DFT results

At the rev-vdW-DF2 level, the splitting of surface-bound SiI4 into surface-bound SiI3 and one iodine adatom on the nickel/silicon-terminated (010) face of NiSi (b the shortest axis, c the longest) (remark: it probably has a faster way to split; an earlier saddle may be higher; a reactant or product has no intact minimum) shows a Si–I distance in the transition state, breaking bond of 3.58 Å, a magnitude of the imaginary frequency at the transition state in the rigid-slab approximation of 36 1/cm and a net adsorbate charge at the transition state from Bader analysis of -0.80 e.
According to r2SCAN with semicore states, a Ga atom (bonded to 5 O at 1.86 to 2.08 Å) in amorphous In-Ga-Zn oxide (In:Ga:Zn = 1:2:1) (defect-free, quenched sample 5) (remark: such values missed their lab check; a learned potential made the glass) has a ⁷¹Ga C_Q of -17.0 MHz.
At the ωB97M-V/SMD//B3LYP-D4 level, the aqueous oxidation of the Si-Si bond of SiF3-SiH2BH3⁻ (a cluster model of boron-doped silicon) by H2O2 (3 further explicit waters, etchant at 1 mol/L, multistep oxidation) (remark: this method missed its lab check) shows a reactant-complex free energy at 25 °C, referenced to the free reactants of 32.8 kJ mol⁻¹, a Gibbs free energy of the intermediate (adduct) relative to the separated reactants at 25 °C of 63.4 kJ mol⁻¹, a ΔG‡ of TS2 for Si–O formation with Si–Si cleavage, O–O cleavage and H transfer at 25 °C, measured from the separated reactants of 91.2 kJ mol⁻¹ and a Gibbs energy ΔG of the post-reactive complex relative to the reactants at infinite separation (25 °C) of -497.8 kJ mol⁻¹.
At the DFT-r2SCAN level, a substitutional iron impurity at the gallium site complexed with a gallium monovacancy (Fe_Ga–V_Ga) in GaN (gallium nitride) (net spin 5 μB at charge -1 and 6 μB at charge -2) (remark: may be a broken-symmetry spin state; the spin is unsure; a lower electronic state was found; such values missed their lab check) shows a ΔE_rel at q = -1, initial geometry q = -2 of 0.37 eV, a Huang–Rhys factor S for relaxation in charge state -1 from the geometry of charge state -2 of 6.8, an energy of the effective phonon mode at charge -1, 1D configuration coordinate for the -1/-2 transition of 42 meV, a ΔE_rel at q = -2, initial geometry q = -1 of 0.43 eV, a Huang–Rhys factor S for relaxation in charge state -2 from the geometry of charge state -1 of 7.8 and an energy of the effective phonon mode at charge -2, 1D configuration coordinate for the -1/-2 transition of 46 meV.
At the r2SCAN + transition-state theory level, interstitial H in amorphous In-Ga oxide (In:Ga = 1:2) (180-atom sample no. 4) (remark: a learned potential made the glass; not checked against measurements) shows a H/D diffusivity ratio, DH/DD, at 100 °C of 2.3.
According to r2SCAN molecular dynamics, the recoil ejection of O from the surface of restructured form of amorphous HfO2 with F (kick along the outward normal to the O atom, which has 2 O-Hf bonds to the surface and lies 2.49 Å below the highest atom, 1.19 nm² cell at 0 K, one trajectory after a recoil of 13.32 eV) (remark: a learned potential made the glass) has a peak retarding force on the recoiling oxygen atom of 6.16 eV/Å, an upward displacement of the O atom at maximum force of 1.42 Å, an emission angle with respect to the normal at the moment the oxygen escapes the surface of 4 degrees, a lateral kinetic energy of the O atom as it clears the surface of 0.01 eV, a slab kinetic energy as the O atom clears the surface of 0.58 eV and a largest substrate-atom displacement u_max at the instant the emitted O gets clear of 1.03 Å.
At the TASK level, the Ge-Ge + 2F complex at a regular bond near the nitrided GeO2/Ge(001) interface (1.1 Å into the Ge from interface 2) (remark: one site in one model; one charge is only metastable; includes a wider rearrangement of the stack; the same calculation in HSE06 missed its lab check) shows a (+2/0) charge transition level above the Ge VBM of -0.57 eV, a (+1/0) charge transition level above the Ge VBM of -1.41 eV and a (0/-2) charge transition level above the Ge VBM of 0.97 eV.
According to DD-PBE0 on HSE06 geometries, an oxygen monovacancy complexed with hydrogen at an interstitial site (V_O–H_i) in zircon-type O4SiZr (charge -2, spin 1/2, about C1 symmetry, nucleus: H with 2 Zr at 1.87 to 2.02 Å, 1 Si at 2.01 Å and 1 O at 2.12 Å, part of the defect, 1.87 Å from the atom with the most spin) has an isotropic component of the ¹H hyperfine tensor of -12.9 MHz, a ¹H anisotropic hyperfine constant b (A∥ = a + 2b) of -6.07 MHz and a spin-up minus spin-down electron count in the atom's Voronoi cell of 0.114 electrons.
At the DFT-HSE06 level, a NH2-treated Ga dangling bond (N3 back-bonded) near the SiO2/GaN interface on the polar faces (0.7 Å into the GaN from interface 1, the Ga face, (0001), of GaN against SiO2) (remark: one site in one model; a metastable level; a lower structure may be missing; the passivant also bonds to other atoms; its depth differs with its charge; this method missed its lab check) shows a thermodynamic charge transition level ε(+2/+1) referenced to the GaN valence band maximum of 1.06 eV and a thermodynamic charge transition level ε(+1/0) referenced to the GaN valence band maximum of 0.37 eV.
At the DFT-HSE06 level, a substitutional gallium impurity at the aluminum site complexed with a nitrogen monovacancy (Ga_Al–V_N) in AlN (aluminum nitride) (charge 0, spin 1/2, about C1 symmetry, nucleus: Ga with 3 N at 1.97 to 2.00 Å, part of the defect and with the most spin) (remark: the isotropic part lacks core polarization) shows a smallest-magnitude principal value of the ⁶⁹Ga hyperfine tensor of 1914 MHz, an intermediate-magnitude principal value of the ⁶⁹Ga hyperfine tensor of 1917 MHz and a principal value of A(⁶⁹Ga) with the greatest magnitude of 2083 MHz.
According to r2SCAN ΔSCF on r2SCAN+rVV10 geometries, a Si atom (bonded to H and 3 C) of intact adsorbed SiHMe3 on clean β-Si3N4(0001) surface (coverage 0.67 per nm²) (remark: its lab check passed, but had no case like this; the surface is metastable, as it has a lower form; at best metastable, as a reacted form is lower) has a Si 2p3/2 binding energy (referenced to the vacuum level of the adsorbate-free surface, calibrated to one measured line) of 106.86 eV, a Si 2p3/2 CLS relative to the substrate component of 0.05 eV, a Si 2p3/2 CLS in the initial-state approximation, relative to the substrate peak of -0.10 eV and a core-hole screening contribution to the Si 2p3/2 BE shift relative to the substrate signal of 0.15 eV.
At the rev-vdW-DF2//r2SCAN+rVV10 level, the ligand transfer Cl* + Zn(CH3)2 → CH3* + ZnCl(CH3), which hands CH3 to a top Cu atom (originally bonded to 3 Cl) on CuCl(110) surface (1.60 nm² cell) (remark: r2SCAN+rVV10 missed its lab check on barriers; a lower path may exist; the product has a lower form; the whole slab distorted, so it may not be the real surface) shows an effective barrier including desorption, defined as the largest rise from any state to a later state of 1.17 eV.
According to harmonic transition-state theory on optB88-vdW//rev-vdW-DF2, the reaction Al(CH3CH(CH2)CH3)3Br* → Al(CH3CH(CH2)CH3)3* + Br* on Al-terminated D023-ZrAl3(110) (remark: the same calculation in rev-vdW-DF2 missed its lab check on barriers; no saddle was found on the path; a reactant or product has no intact minimum) has a log10(kf/s⁻¹) at 200 °C of 12.0, a log10(kf/s⁻¹) at 300 °C of 12.5 and a log10(kf/s⁻¹) at 400 °C of 12.8.
At the DFT-HSE06 level, a Si dangling bond (backed by two Si and one Ge) with N in place of the Si near the interface of SiO2 on Si0.75Ge0.25(110) strained to Si (0.9 Å into the Si0.75Ge0.25 from interface 2) (remark: one site in one model; not checked against measurements) shows a passivation reaction energy (negative if exothermic) exchanging atoms with N2 molecules and Si (Fermi level at mid-gap of Si0.75Ge0.25) of -1.50 eV.
At the r2SCAN + transition-state theory level, H interstitial in amorphous In-W-O (In:W = 14:1) (156-atom sample no. 1) (remark: a learned potential made the glass; the activation energy is too high, to judge by measurements on In-Ga-Zn oxides) shows a log10 diffusion coefficient (cm²/s) of the defect with charge +1 at T = 100 °C of -18.9, a log10 diffusion coefficient (cm²/s) of the defect with charge +1 at T = 200 °C of -15.3 and a log10 diffusion coefficient (cm²/s) of the defect with charge +1 at T = 300 °C of -12.9.
At the DFT-r2SCAN level, Hf–vacancy pair on the Si sublattice in HfSi2 (hafnium silicide) [Cmcm] (remark: this method missed its lab check on diffusion in compounds; the path runs obliquely to this direction) shows an energy barrier for migration in the a direction, Em of 1.35 eV, a total activation enthalpy of diffusion along [100], ΔHf + ΔHm, at stoichiometry and 300 °C of 5.42 eV and an activation energy for a-axis migration, measured from the lowest-lying metastable configuration on the path of 1.22 eV.
According to HSE06 (partly with r2SCAN force constants) + T-matrix and Boltzmann transport, a substitutional yttrium impurity at the indium site (Y_In) in c-In2O3 (C2-symmetric In site, charge +2, no free-carrier scattering, 1e20 defects/cm³) (remark: the same calculation in r2SCAN missed its lab check on dopants that give free carriers; the defect's scattering is probably a little low) has a phonon thermal conductivity kph at room temperature for a Casimir length of 20 nm of 3.39 W/(m K), a phonon thermal conductivity kph at room temperature for a Casimir length of 100 nm of 5.41 W/(m K) and a phonon thermal conductivity kph at room temperature for a Casimir length of 1000 nm of 8.90 W/(m K).
At the r2SCAN+rVV10 level, the reaction O-H* + Ta(OMe)5 → O-Ta(OMe)4* + MeOH (first ligand exchange) on hydroxylated α-cristobalite SiO2(101) (single silanols, 4.9 OH/nm²) (1.63 nm² cell) shows a top of the slab's occupied states referenced to vacuum before the step of -8.31 eV, a lowest unoccupied eigenvalue of the slab prior to the step (E_vac = 0) of -1.60 eV and a change in outward electric dipole moment per cell on forming the activated complex from the unreacted surface of 0.63 e Å.
At the rev-vdW-DF2 level, the reaction Cu(hfac)2(g) + Si2H6(g) → Cu(s) + 2 SiH3OC(CF3)(CHC(CF3)(O))(g) (hfac: hexafluoroacetylacetonate) (remark: this method missed its lab check, putting depositions too far uphill) shows a reaction energy (electronic) of -1.62 eV, a free energy of reaction, ΔGr, at 200 °C and a partial pressure of 1 bar for each gas of -1.74 eV, a free energy of reaction, ΔGr, at 300 °C and a partial pressure of 1 bar for each gas of -1.77 eV and a free energy of reaction, ΔGr, at 400 °C and a partial pressure of 1 bar for each gas of -1.81 eV.
At the DFT-HSE06 level, a substitutional gallium impurity at the silicon site complexed with a substitutional oxygen impurity at the carbon site (Ga_Si–O_C) in 4H-CSi (in its lowest form at each charge) (remark: its two charges lie on unlike sites or axes; it may have changed its form; not checked against measurements) shows a (+1/0) charge transition level above the VBM at -2% biaxial strain in the (001) plane of 2.682 eV.
At the rev-vdW-DF2 level, substitutional Ir on the Si site 0.5 Å below the Si/Ti-terminated C54-TiSi2(131) surface (axes a < b < c, Ir relaxes off the site) (remark: metastable, as a structure with a displaced host atom lies lower) shows a vertical position of Ir above the clean surface's outermost atoms of -0.50 Å, an off-center displacement of Ir of 1.47 Å, a closest iridium–silicon contact distance of 2.33 Å, a closest iridium–titanium contact distance of 2.52 Å, an Ir Bader charge of -1.80 e and a largest shift in a host atom's position of 1.02 Å.
At the DFT-r2SCAN level, an O atom (bonded to 1 In and 2 Ga; 3.13 Å from the defect) at interstitial H (charge -1; as H on metal; nearest metals Ga at 1.8 Å, In at 1.9 Å, Ga at 2.8 Å, Ga at 3.0 Å and Zn at 3.2 Å) in amorphous mixed oxide of indium, gallium and zinc in the atomic proportions 1:4:1 (remark: such values missed their lab check; a learned potential made the glass; usually not the lowest form at this charge) shows a ¹⁷O quadrupolar coupling constant C_Q of 5.79 MHz and a quadrupolar asymmetry parameter ηQ of 0.31.
According to r2SCAN+rVV10, perovskite BaZrO3 with 1 Y for Zr and 1 F for O in 8 formula units (lowest arrangement found, stress-free, space group Cm) (remark: not checked against measurements) has a CN_eff(Zr) of 5.9, a largest zirconium shift from the ideal position of 0.11 Å, a mean bond distance around Y of 2.195 Å, a minimum Y bond distance d_min of 2.150 Å, a CN_eff(Y) of 6 and a largest yttrium shift from the ideal position of 0.07 Å.
At the DFT-PBEsol level, nitrogen at an interstitial site complexed with a hafnium monovacancy (N_i–V_Hf) in Al3Hf intermetallic [I4/mmm] (D022 structure) (remark: not checked against measurements) shows a formation energy relative to the most stable N site in the extreme Al-rich limit, where a native defect has zero formation energy of 0.36 eV, a formation energy relative to the most stable N site in the extreme Hf-rich limit, where a native defect has zero formation energy of 2.57 eV and a defect formation energy relative to the lowest-energy N site, with chemical potentials halfway between their extremes of 1.47 eV.
At the r2SCAN on HSE06 geometries level, a substitutional osmium impurity at the magnesium site (Os_Mg) in MgO (magnesium oxide) (charge +2, spin 1, about D4h symmetry) shows a summed spin population Σρ(Mg) of 0.02 electrons, a summed spin population Σρ(O) of 0.56 electrons and a summed spin population Σρ(Os) of 1.42 electrons.
At the HSE06+D3(BJ) level, a near-interface O dangling bond bonded to two Hf for a-HfO2 on 1L-WS2 (1.2 Å into the amorphous HfO2 from interface 1, total charge 0, reaction: O-H + H′2 → O-H′ + HH′) (remark: one path at one site in one model; not checked against measurements) shows an activation energy of the forward reaction of 1.29 eV, a backward barrier of 1.29 eV and a ΔE = E_final − E_initial of 0.00 eV.
According to DFT-HSE06, vanadium (V, which isn't a vacancy) on La's site in hexagonal La2O3 [P-3m1] (charge +1, spin 1/2, about Cs symmetry, nucleus: V with 4 O at 1.77 to 1.86 Å, part of the defect and with the most spin) (remark: transition-metal guests' couplings missed their lab check; the orbital term is left out, and may be large) has a b(⁵¹V) (A∥ = a + 2b) of -107 MHz.
According to DFT-r2SCAN, a suspended (111)-oriented film, 1.39 nm in thickness, of TiAl intermetallic [P4/mmm] (indices of the four-atom cell, 6 atomic layers, 300 K, current along [11-2]) (remark: not checked against measurements; a lower magnetic state may have been missed; magnetic here, unlike the bulk, perhaps spuriously) has a conductance per unit width in the ballistic limit of 8.06 G₀/nm, a Sharvin conductance per unit cross section GSh/A of 0.450 ×10¹⁵ S/m², a ballistic conductance per unit area normalised by its bulk value of 0.566, a relative conductivity σ/σ_bulk (constant-τ approximation, same τ for both) of 0.469 and a majority-spin fraction of the ballistic conductance of 56 %.
According to r2SCAN+rVV10, monolayer SnSSe on monolayer PtSe2, Se-Sn-S from the bottom, in AbC BcA stacking (sites lettered from the bottom, anions in capitals, strained to a common lattice) (remark: not checked against measurements) has a calculated VBM–CBM gap of 0.81 eV.
At the DFT-r2SCAN level, a Ga atom (bonded to 5 O; 3.84 Å from the defect) at an O vacancy (charge +2; the missing O was bonded to 3 In and 1 Ga; nearest metals Ga at 1.8 Å, In at 2.1 Å, In at 2.1 Å, In at 2.6 Å and Ga at 3.8 Å) in amorphous ternary oxide containing indium and gallium in a mole ratio of 2 to 1 (remark: not checked against measurements; a learned potential made the glass; includes a lasting rearrangement of the glass; without the cell's charged background, about 0.2 eV higher per unit of positive charge; with the core hole its sign may differ) shows an initial-state Ga 1s core-level shift (CLS) from the mean Ga binding energy in the defect-free film of -0.25 eV and a Ga 1s BE shift (initial state only, same atom, defective minus pristine) of 0.17 eV.
At the DFT-HSE06 level, B adatom on free-standing monolayer 2H-MoSe2 (remark: the same atoms are lower as another defect; such values missed their lab check) shows an acceptor level (0/-) above Ev of 1.81 eV, an acceptor level (0/-) below Ec of 0.17 eV and a vacuum-referenced (0/-1) charge transition level of -3.92 eV.
According to DFT-HSE06, a substitutional silver impurity at the cadmium site (Ag_Cd) in CdTe (cadmium telluride) (with the pure elements as reservoirs) (remark: not checked against measurements) has a formation energy with the Fermi level at midgap of 1.08 eV, a thermodynamically stable charge state at EF = E_VBM + Eg/2 of -1 e, a defect formation energy of the 0 charge state for EF at the valence band edge of 1.65 eV and a defect formation energy of the -1 charge state for EF at the valence band edge of 1.87 eV.